First-principles data

When Fm-3m BaO(100) on P-3m1 Ba3MgNb2O9(01-11) is calculated with r2SCAN+rVV10 with HSE06 band edges, the valence band offset of BaO with respect to Ba₃MgNb₂O₉ is 0.667 eV and the conduction band offset of BaO with respect to Ba₃MgNb₂O₉ is -0.364 eV.